DFT results

At the PBE level, the (100) surface of titanium monosilicide (TiSi) (Cmmm, no. 65) (9.1 Å film) shows a specific surface energy of 1.60 J/m². At the PBE level, the (110) surface of LaSO (Cmce, no. 64) (5.4 Å film) shows a specific surface energy of 0.81 J/m². According to PBE, the (001) surface of rutile-type ruthenia (7.7 Å film) (remark: doubtful: it includes the strain energy of another functional's geometry) has a specific surface energy of 1.71 J/m². At the LDA level, the (100) surface of MnGaGe (P4/nmm, no. 129) (9.9 Å film) (remark: doubtful: it includes the strain energy of another functional's geometry) shows a specific surface energy of 1.55 J/m².